Computed values

crystal & theory & remark & lg(k_rev/s⁻¹) at 300 °C, site-normalised, unit coverages & log₁₀ of the surface reaction probability per collision from the gas phase at 300 °C \\
\hline
SiI3N(C(CH3)(NCH3))(CH3)* → SiI2N(C(CH3)(NCH3))(CH3)* + I* on the Ru/Si-terminated (110) surface of CsCl-type RuSi & harmonic transition-state theory on rev-vdW-DF2 & this method missed its lab check on barriers & -8.2 & 0.0 \\